Calculated properties

According to r2SCAN+rVV10, hexagonal ScB2(0001) deposited on cubic SrN2O6(111) (remark: this method failed a lab check: work of separation) has a work of separation of 6.98 J/m².
According to r2SCAN+rVV10, monoclinic Ni3Sn4(001) deposited on fcc Al(100) has a work of separation of 2.29 J/m², a shortest distance across of 2.49 Å and a contact potential of 0.152 eV.
At the r2SCAN+rVV10 level, Fm-3m Ag(111) on Fm-3m Cu(111), fit 2 shows a work of separation of 2.62 J/m², a shortest distance across of 2.50 Å and a contact potential of -0.358 eV.
At the r2SCAN+rVV10 level, orthorhombic HfGeTe4(010) deposited on orthorhombic Bi2S3(100) shows a work of separation of 0.392 J/m², a shortest distance across of 3.50 Å and an interface dipole of -0.209 eV.
At the r2SCAN+rVV10 level, hexagonal Ti(10-10) deposited on tetragonal Ni3P(110) shows a work of separation of 4.22 J/m², a shortest distance across of 2.37 Å and a contact potential of -0.921 eV.
According to r2SCAN+rVV10, orthorhombic Ag3Sn(100) deposited on orthorhombic AlInN2(100) [wurtzite (11-20)] (remark: this method failed a lab check: work of separation) has a work of separation of 1.61 J/m².
According to r2SCAN+rVV10, F-43m GaP(110) on Amm2 BaTiO3(010) has a work of separation of 1.24 J/m², a shortest distance across of 1.97 Å and an interface dipole of 2.12 eV.
At the r2SCAN+rVV10 level, cubic FeNi3(110) deposited on hexagonal PtSb(10-10) shows a work of separation of 2.49 J/m², a shortest distance across of 2.43 Å and a contact potential of -0.200 eV.
According to r2SCAN+rVV10, hexagonal K3P(10-10) deposited on perovskite GdScO3(110), coincidence cell 2 has a work of separation of 0.948 J/m², a shortest distance across of 2.44 Å and an interface dipole of -1.40 eV.
According to r2SCAN+rVV10, cubic Cu3TaS4(110) deposited on tetragonal BaTiO3(110), coincidence cell 2 has a work of separation of 0.964 J/m², a shortest distance across of 1.91 Å and an interface dipole of 2.46 eV.
At the r2SCAN+rVV10 level, C2/m Gd3BiO3(100) on Fm-3m LiF(100) shows a work of separation of 0.511 J/m², a shortest distance across of 1.87 Å and an interface dipole of 1.56 eV.
At the r2SCAN+rVV10 level, cubic MgPd(110) deposited on cubic MgAu(110) shows a work of separation of 2.48 J/m², a shortest distance across of 2.74 Å and a contact potential of -0.0496 eV.
According to r2SCAN+rVV10, P63/mmc MoS2(0001) on P21/c La2Si2O7(011) has a work of separation of 0.343 J/m², a shortest distance across of 3.15 Å and an interface dipole of 0.692 eV.
According to r2SCAN+rVV10, tetragonal FePd(101) deposited on trigonal MgAl2C2(0001) (remark: this method failed a lab check: work of separation) has a work of separation of 2.07 J/m².
At the r2SCAN+rVV10 level, cubic MgPd(111) deposited on fcc Au(111) shows a work of separation of 2.57 J/m², a shortest distance across of 2.64 Å and a contact potential of -0.811 eV.
At the r2SCAN+rVV10 level, tetragonal Hg2GeSe4(001) deposited on tetragonal CdGeAs2(100) shows a work of separation of 0.847 J/m², a shortest distance across of 2.50 Å and an interface dipole of -0.188 eV.